Calculated properties

Calculations on a neutral N vacancy defect (Va_N) in tetragonal V₈N [P4₂/mnm] (N-rich) with DFT (r2SCAN) yield an energy of formation of 3.74 eV.
With DFT (r2SCAN), we obtain for a neutral Nd vacancy defect (VNd) in orthorhombic Nd₂Co₃Al₉ [Cmcm] (Nd-rich) an energy of formation of 3.12 eV.
Calculations on a neutral Fe vacancy defect (VFe) in triclinic Fe₃Al₂Si₃ [P1̄] (site 2i at 0.36 0.03 0.23, Fe-rich) with DFT (r2SCAN) yield an energy of formation of 1.78 eV.
Calculations on the neutral vacancy (VSb) in gray antimony (Sb) (Sb-rich) with r2SCAN+rVV10 yield an energy of formation of 1.41 eV. As measured, Sb (rhombohedral, R-3m) has a vacancy formation energy of 1.4 eV.
With DFT (r2SCAN), we obtain for a neutral P vacancy defect (VP) in rhombohedral CdAl₄P₄Se [R3m] (site 3a at 0 0 0.05, P-rich) an energy of formation of 3.95 eV.
With DFT (r2SCAN), we obtain for a neutral Mg vacancy defect (VMg) in layered hexagonal MgMoN₂ (Mg-rich) an energy of formation of 2.23 eV.
Calculations on the neutral vacancy (VRh) in metallic rhodium (Rh-rich) with DFT (r2SCAN) yield an energy of formation of 1.78 eV. Experimentally, Rh (Fm-3m) has a vacancy formation energy of 1.71 eV.
With DFT (r2SCAN), we obtain for a neutral Ta vacancy in Co2Ta9S6 [P-62m] (site 6k at 0.2 0.74 0.5, Ta-rich) an energy of formation of 2.59 eV.
With r2SCAN+U, we obtain for a neutral Bi vacancy defect (VBi) in orthorhombic bismuth manganite (Bi-rich) an energy of formation of 2.29 eV.
With DFT (r2SCAN), we obtain for a neutral P vacancy in K3Lu(PO4)2 [P-3] (P-rich) an energy of formation of 12.67 eV.
With r2SCAN+rVV10, we obtain for a neutral O vacancy defect (VO) in triclinic C₂₀H₂₀F₆O₄PS₁₂ [P1̄] (site 2i at 0.24 0.56 0.17, O-rich) an energy of formation of 1.41 eV.
With r2SCAN+rVV10, we obtain for a neutral P vacancy defect (VP) in cubic In₄As₃P [P4̄3m] (P-rich) an energy of formation of 2.78 eV.
With DFT (r2SCAN), we obtain for a neutral Ca vacancy defect (VCa) in monoclinic tricalcium tungstate [P2₁/c] (site 2a at 0 0 0, Ca-rich) an energy of formation of 9.27 eV.
With DFT (r2SCAN), we obtain for a neutral Pt vacancy defect (VPt) in half-Heusler ScPtSb [F4̄3m] (Pt-rich) an energy of formation of 2.40 eV.
Calculations on a neutral Cd vacancy in HgCd3Se4 [P-43m] (Cd-rich) with r2SCAN+rVV10 yield an energy of formation of 3.20 eV.
With DFT (r2SCAN), we obtain for a neutral S vacancy defect (VS) in orthorhombic silver tetrathiophosphate [Pmn2₁] (site 2a at 0 0.81 0.15, S-rich) an energy of formation of 1.28 eV.
With DFT (r2SCAN), we obtain for a neutral Rh vacancy in NbRh3 [Pm-3m] (Rh-rich) an energy of formation of 2.81 eV.
With DFT (r2SCAN), we obtain for a neutral Si vacancy defect (VSi) in tetragonal Sc₃Si [P4₂/n] (Si-rich) an energy of formation of 3.13 eV.
Calculations on a neutral Zn vacancy defect (VZn) in tetragonal CaZn₂Si₂ [I4/mmm] (Zn-rich) with DFT (r2SCAN) yield an energy of formation of 0.36 eV.
With DFT (r2SCAN), we obtain for a neutral As vacancy defect (VAs) in hexagonal SrCuAs [P6₃/mmc] (As-rich) an energy of formation of 4.30 eV.
Calculations on a neutral Se vacancy in Zn2TeSe [Cm] (site 2a at 0.18 0 0.05, Se-rich) with r2SCAN+rVV10 yield an energy of formation of 3.83 eV.
With DFT (r2SCAN), we obtain for a neutral O vacancy defect (VO) in monoclinic lead sesquioxide [P2₁/c] (site 4e at 0.37 0.13 0.76, O-rich) an energy of formation of 1.42 eV.
With DFT (r2SCAN), we obtain for a neutral P vacancy in MgSiAsP [Cc] (P-rich) an energy of formation of 3.26 eV.
With r2SCAN+rVV10, we obtain for a neutral Ba vacancy defect (VBa) in tetragonal Ba₄In₂Te₂S₅ [P4/mbm] (site 4g at 0.16 0.66 0, Ba-rich) an energy of formation of 6.85 eV.
Calculations on a neutral Se vacancy defect (VSe) in tetragonal AgBSe₂ [I4̄2d] (Se-rich) with DFT (r2SCAN) (remark: ends as Ag on Se's site beside a vacancy of Ag) yield an energy of formation of 2.12 eV.
With r2SCAN+U, we obtain for a neutral V vacancy in VSiO(PO4)2 [P4/ncc] (V-rich) an energy of formation of 11.63 eV.
Calculations on a neutral F vacancy defect (VF) in orthorhombic cesium difluorophosphate [Pnma] (site 4c at 0.48 0.25 0.95, F-rich) with DFT (r2SCAN) yield an energy of formation of 5.36 eV.
Calculations on a neutral S vacancy in TiS [P63/mmc] (S-rich) with DFT (r2SCAN) yield an energy of formation of 4.45 eV.
With DFT (r2SCAN), we obtain for a neutral Mg vacancy defect (VMg) in monoclinic MgZn₃S₄ [Pm] (Mg-rich) an energy of formation of 6.05 eV.
With DFT (r2SCAN), we obtain for a neutral Ti vacancy defect (VTi) in tetragonal Ti₆CN₂ [P4₂/mnm] (site 8j at 0.3 0.3 0.33, Ti-rich) an energy of formation of 4.24 eV.
With DFT (r2SCAN), we obtain for a neutral Sr vacancy in SrPd2P4 [Fddd] (Sr-rich) an energy of formation of 3.86 eV.
Calculations on a neutral vanadium vacancy defect (Va_V) in orthorhombic BaCuV₂O₇ [Pnma] (site 4c at 0.39 0.25 0.86, V-rich) with DFT (r2SCAN) yield an energy of formation of 10.96 eV.